DFT results

[r²SCAN] Zr₃ON (No. 148): quadrupole coupling size (O) = 0.986 MHz, highest NQR line (O) = 0.296 MHz, field gradient Vzz (N) = -0.85 ×10²¹ V/m², field gradient's asymmetry (N) = 0.00, quadrupole coupling size (N) = 0.422 MHz, highest NQR line (N) = 0.317 MHz
[r²SCAN] ordered Sr₀.₅Ca₀.₅F₂ (No. 141): quadrupole coupling size (Ca) = 0.325 MHz, highest NQR line (Ca) = 0.070 MHz, field gradient Vzz (F) = 0.88 ×10²¹ V/m², field gradient's asymmetry (F) = 0.67
[r²SCAN] LiIn(CN2)2 (Pbcn): quadrupole coupling size (In) = 45.7 MHz, highest NQR line (In) = 7.46 MHz, field gradient Vzz (C) = -4.19 ×10²¹ V/m², field gradient's asymmetry (C) = 0.01
[r²SCAN+U] Ba₂CrF₆ (No. 64): quadrupole coupling size (Cr) = 8.50 MHz, highest NQR line (Cr) = 4.35 MHz
[r²SCAN+rVV10] Cs₂KInCl₅ (No. 36): quadrupole coupling size (In) = 69.8 MHz, highest NQR line (In) = 11.3 MHz
[r²SCAN] CsVO₂(NO₃)₂ (No. 19): quadrupole coupling size (V) = 9.73 MHz, highest NQR line (V) = 1.97 MHz
[r²SCAN] LaPt2CuGa2 (Cmmm): quadrupole coupling size (Cu) = 6.39 MHz, highest NQR line (Cu) = 3.60 MHz, field gradient Vzz (Ga) = -6.59 ×10²¹ V/m², field gradient's asymmetry (Ga) = 0.07, quadrupole coupling size (Ga) = 27.2 MHz, highest NQR line (Ga) = 13.6 MHz
[r²SCAN] Ba₂Ir₂Ga (No. 15): quadrupole coupling size (Ga) = 34.6 MHz, highest NQR line (Ga) = 18.7 MHz